{"compound": "splitting of CCHCHCHCCHCHC* into CCHCHCHC* and CHCHC* on the (111) face of rhodium with preadsorbed iodine at 3.0 × 10¹⁴ cm⁻²", "system": "1.01 nm² cell", "method": "r²SCAN+rVV10//rev-vdW-DF2", "remark": "not checked against measurements; the slab's lower magnetic state isn't used", "energy of reaction with all species adsorbed separately [eV]": -0.34}
{"compound": "B–Ge pair (neutral atoms, isolated)", "system": "lowest electronic state found, head-on collision, by centre-of-mass energy", "method": "scalar-relativistic CCSD(T)", "remark": "not checked against measurements", "minimum internuclear distance at a collision energy of 1000 eV [angstrom]": 0.3388, "minimum internuclear distance at a collision energy of 3000 eV [angstrom]": 0.2054}